- ScRu2Ga2 in P4/mbm: r2SCAN formation energy from the elements -0.54 eV/atom
- Ti₃TaC₂N₂ in R3̄m, no. 166, (112̄0) face, film thickness 7.6 Å: HSE06 calculated energy gap 0.00 eV